Simulation summary

| formula | space group | system | functional | remark | result |
|---|---|---|---|---|---|
| α-quartz SiO2 | P3221 | P on Si's site next to a vacancy of Si, net spin 0 μB at charge -1 and 1 μB at charge -2 | r2SCAN meta-GGA | a lower electronic state was found; one charge is never the lowest (negative U); from an extrapolated curve; such values missed their lab check | Franck–Condon relaxation energy in charge state -2 after a vertical transition from charge state -1 3.94 eV |
| adsorbate-free Cu(111) | - | surface Cu atom (bonded to 9 Cu, and to Mo of the adsorbate; 0.1 Å below the adsorbate-free surface's top heavy atom; Cu-Cu 2.42 to 2.58 Å, Cu-adsorbate Mo 2.39 Å) beside the adsorbed product of the step MoO2Cl2 → MoOCl2* + O*, adsorbed at a surface density of 1.14 × 10¹⁴ per cm² | r2SCAN ΔSCF on r2SCAN+rVV10 geometries | its lab check passed, but had no case like this; not fully relaxed in its magnetic state; the product may have lower forms | binding energy of the Cu 2p3/2 photoemission line (zero at the Fermi level, calibrated using one measured line) 932.98 eV; Cu 2p3/2 relative binding energy (substrate line set to zero) 0.18 eV; initial-state component of the Cu 2p3/2 binding energy shift with respect to the substrate line 0.52 eV; final-state relaxation term in BE(Cu 2p3/2) − BE(substrate Cu 2p3/2) -0.34 eV |
| short-circuited RhAl(110)/HfO₂(001)/RhAl(110) capacitor with a ferroelectric Pca2_1 film | - | 8 cation planes thick, CsCl-type RhAl strained to fit the film, abrupt single-domain model, polarization counted from cubic fluorite, polarized from bottom to top, with one O moved from the film's outermost layer into the electrode at the bottom interface, one per 79 Å², neutral cell, planes counted from the interface that the polarization points away from | r2SCAN+rVV10 | not checked against measurements; an electrode reconstructed | layer-resolved density of states at EF for cation layer 7 0.0038 per eV per cation; layer-resolved density of states at EF for cation layer 8 0.070 per eV per cation |
| bare Ru(0001) | - | C atom (bonded to H and 2 C, and to 2 Ru of the surface) of intact adsorbed ZrCp(NMe2)3, coverage 0.99 per nm² | PBEsol ΔSCF on r2SCAN+rVV10 geometries | not checked against measurements; partly dissociated, with a bond stretched by over 18% | core-level C 1s binding-energy shift (relative to C bonded to H, 2 C and Zr in gaseous ZrCp(NMe2)3, after adding the adsorbate-free surface's work function) -0.22 eV |
| Si(100)-(2×1), with one Cl on each dimer atom | - | one impact of a neutral 5 eV Cl atom, incident along the normal, on a line that passes 1.91 Å from Si 1.2 Å below the top and 0.14 Å from Si 2.5 Å below the top, slab at 0 K | RPBE on r2SCAN geometries | not checked against measurements; one trajectory, not a mean | net energy change after the Cl impact: relaxed slab with the Cl plus whatever left it at rest, minus pristine slab plus free Cl -0.70 eV |
| non-crystalline In–Ga–Zn oxide with [In]:[Ga]:[Zn] = 1:1:4 | - | O atom (bonded to 1 In, 1 Ga and 2 Zn; 2.82 Å from the defect) at an O vacancy with one H 2.1 Å away (charge -1; as H on metal; the missing O was bonded to 1 Ga and 2 Zn; the metals nearest to the vacant site are Ga at 1.5 Å, Zn at 1.6 Å, Zn at 1.9 Å, Ga at 3.3 Å and Zn at 3.4 Å) | LAK on r2SCAN geometries | such values missed their lab check; a learned potential made the glass; it may ionize in a larger cell; metals trap two of the electrons, and in HSE06 such forms are almost never as stable as charge +1 | C_Q (e²qQ/h) of ¹⁷O 3.19 MHz |
| trisilylamine adsorbed on bare monoclinic HfO2(001) | - | coverage 0.95 per nm², reacted: split into Si3NH8 (on Hf and O) and H (on Hf), 1 Si-H bond opened | r2SCAN+rVV10 | not checked against measurements; the surface is metastable, as it has a lower form; other products may be lower | adsorption energy of the reacted state relative to the gas-phase molecule (negative if exothermic) -2.80 eV |
| Ga-Zn-O in the amorphous phase (Ga:Zn at. ratio 5:1) | - | Ga atom (bonded to 4 O; 3.69 Å from the defect) at interstitial H (charge -1; as a hydroxyl; nearest metals Ga at 2.5 Å, Ga at 2.8 Å, Ga at 2.8 Å, Ga at 2.8 Å and Zn at 3.2 Å) | r2SCAN meta-GGA | not checked against measurements; a learned potential made the glass; metals trap two of the electrons; without the cell's charged background, about 0.2 eV higher per unit of positive charge; with the core hole its sign may differ | Ga 1s XPS binding energy shift (initial-state approximation) referenced to the mean of all Ga sites in the defect-free film -0.03 eV; ΔEB(Ga 1s, initial state) with respect to the same site in the defect-free cell -0.08 eV |
| Ni at the Σ7(321)[-111] symmetric tilt GB in bcc Mo | - | dopant on Mo site, 1.08 dopant atoms/nm² | LAK + Landauer transport | the same calculation in r2SCAN missed its lab check on pure metals' clean boundaries; may not be converged | ΔRA relative to the clean boundary 0.092 fΩ m²; area-specific resistance 0.893 fΩ m²; electron reflection coefficient R (mean) 50.6 %; area-normalized Landauer conductance 0.5665 ×10¹⁵ S/m² |
| cubic BN (F-43m) doped with O on 6.25% of the N sites (5.3×10²¹ cm⁻³) | - | periodic arrangement of neutral dopant atoms, cell size and shape as in the undoped r2SCAN bulk | r2SCAN meta-GGA | not checked against measurements | (EF − E_CBM)_SOC − (EF − E_CBM)_noSOC for the rigid-band pristine host with the same number of electrons 0.000 eV |
| In-Zn-O in the amorphous phase (In:Zn at. ratio 2:1) | - | O atom (bonded to 4 In; 2.42 Å from the defect) at interstitial H (charge -1; as H on metal; nearest metals In at 1.8 Å, In at 2.1 Å, In at 2.4 Å, Zn at 3.0 Å and Zn at 3.1 Å) | r2SCAN meta-GGA | such values missed their lab check; a learned potential made the glass; usually not the lowest form at this charge | C_Q (e²qQ/h) of ¹⁷O 2.52 MHz; ηQ 0.34 |
| In-Zn-O in the amorphous phase (In:Zn at. ratio 1:2) | - | O atom (bonded to 1 In and 3 Zn; 3.52 Å from the defect) at an O vacancy (charge +2; the missing O was bonded to 1 In and 3 Zn; nearest metals Zn at 2.0 Å, Zn at 2.1 Å, Zn at 2.5 Å, In at 2.8 Å and In at 2.9 Å) | r2SCAN meta-GGA | such values missed their lab check; a learned potential made the glass; includes a lasting rearrangement of the glass | C_Q (e²qQ/h) of ¹⁷O -1.64 MHz; ηQ 0.36 |